| formula | space group | method | result |
|---|---|---|---|
| Y4Pt2Zn5 | P2/m | r²SCAN | interband ε2 (0.5 eV) 117; interband ε2 (0.75 eV) 55; interband ε2 (1 eV) 34; interband ε2 (1.25 eV) 23; interband ε2 (1.5 eV) 18; interband ε2 (2 eV) 12 |
| C15H11NOS2 | P-1 | r2SCAN+rVV10 shifted to the HSE06 gap | onset of direct absorption at 1 per μm 3.06 eV; calculated onset above band gap 0.01 eV; onset of direct absorption at 10 per μm 3.28 eV; direct absorption at 589 nm 0.00 per μm; efficiency of an ideal solar cell 0.5 μm thick by direct absorption 3.9 % |
| KAgHfSe2S | P2_1/m, No. 11 | r2SCAN+rVV10 shifted to the HSE06 gap | calculated onset above band gap 0.40 eV; onset of direct absorption at 10 per μm 2.62 eV; direct absorption at 589 nm 1.1 per μm; efficiency of an ideal solar cell 0.5 μm thick by direct absorption 16.5 % |
| LiPuBr5 | C2/c, No. 15 | r2SCAN+rVV10 | mean electron mass 14.00 electron masses |
| Mn4ZnInC2 | P-6m2 | r²SCAN | colour CIELAB (L*) 77; colour CIELAB (a*) -2; colour CIELAB (b*) 3; colour CIELAB (C*) 3 |
| L10 TaIr | - | r²SCAN | nearest neighbours (Ta–Ir) 2.80 Å |
| CdReO4Cl | C2/m, No. 12 | r²SCAN | mean Bader basin volume (Cd) 15.3 Å³; mean Bader basin volume (Re) 12.3 Å³; mean Bader basin volume (O) 18.1 Å³; mean Bader basin volume (Cl) 34.1 Å³ |
| MnAu6Ga2 | C2/c, No. 15 | r²SCAN | electrons per atom (filled shells, Mn 3d) 5.4; band centre from the Fermi level (filled shells, Mn 3d) -3.51 eV; electrons per atom (filled shells, Au 5d) 9.7; band centre from the Fermi level (filled shells, Au 5d) -4.85 eV; electrons per atom (filled shells, Ga 4s) 1.4; band centre from the Fermi level (filled shells, Ga 4s) -6.67 eV |